DFT results

Mn4CoPtNi4 (P4/m) (+2% biaxial strain in the (001) plane) was studied in PBEsol+DMFT (remark: not the ground state), where its largest lasting magnetic moment of any d shell in the paramagnetic regime equals 3.452 μB and its largest instantaneous d-shell moment m_inst equals 3.631 μB.
Within PBEsol+DMFT, Ru2FeAl (Fm-3m) (remark: not the ground state) is found to have a largest lasting magnetic moment of any d shell in the paramagnetic regime of 2.506 μB and a largest instantaneous d-shell moment m_inst of 2.763 μB.
V2Cr3Ru (R-3m) was studied in PBEsol+DMFT, where its largest lasting magnetic moment of any d shell in the paramagnetic regime equals 0.507 μB, its largest instantaneous d-shell moment m_inst equals 1.975 μB and its quasiparticle mass enhancement factor m*/mb equals 1.394.
CoAu3Al4 (P-3m1) (using the CoAu3Sn4 cell parameters) was studied in PBEsol+DMFT, where its largest lasting magnetic moment of any d shell in the paramagnetic regime equals 0.251 μB, its largest instantaneous d-shell moment m_inst equals 1.399 μB and its quasiparticle mass enhancement factor m*/mb equals 1.187.
MoSi2-type Cr2Al was studied in PBEsol+DMFT, where its largest lasting magnetic moment of any d shell in the paramagnetic regime equals 0.285 μB, its largest instantaneous d-shell moment m_inst equals 1.951 μB and its quasiparticle mass enhancement factor m*/mb equals 1.335.
Within PBEsol+DMFT, Fe2O (P-3m1) is found to have a largest lasting magnetic moment of any d shell in the paramagnetic regime of 3.089 μB and a largest instantaneous d-shell moment m_inst of 3.235 μB.
FePt5 (P4/mmm) was studied in PBEsol+DMFT, where its largest lasting magnetic moment of any d shell in the paramagnetic regime equals 2.716 μB and its largest instantaneous d-shell moment m_inst equals 2.910 μB.
Within PBEsol+DMFT, Ca3Mn2CoRu3P6 (F222) is found to have a largest lasting magnetic moment of any d shell in the paramagnetic regime of 0.563 μB, a largest instantaneous d-shell moment m_inst of 1.972 μB and a quasiparticle mass enhancement factor m*/mb of 1.389.
LiRu3C (Pm-3m) (using the LiFe3C cell parameters) was studied in PBEsol+DMFT, where its largest lasting magnetic moment of any d shell in the paramagnetic regime equals 0.192 μB, its largest instantaneous d-shell moment m_inst equals 1.502 μB and its quasiparticle mass enhancement factor m*/mb equals 1.292.
Within PBEsol+DMFT, RuAg2Cu3 (P3m1) (+1.2% biaxial strain in the (0001) plane) is found to have a largest lasting magnetic moment of any d shell in the paramagnetic regime of 0.465 μB, a largest instantaneous d-shell moment m_inst of 1.591 μB and a quasiparticle mass enhancement factor m*/mb of 1.347.
Within PBEsol+DMFT, Cr2Au3Cu (P4/mmm) (using the Cr2Co3Cu cell parameters) is found to have a largest lasting magnetic moment of any d shell in the paramagnetic regime of 0.602 μB, a largest instantaneous d-shell moment m_inst of 2.068 μB and a quasiparticle mass enhancement factor m*/mb of 1.476.
Within PBEsol+DMFT, CaPdP (P63/mmc) (-2% biaxial strain in the (10-10) plane) is found to have a largest lasting magnetic moment of any d shell in the paramagnetic regime of 0.022 μB, a largest instantaneous d-shell moment m_inst of 0.682 μB and a quasiparticle mass enhancement factor m*/mb of 1.018.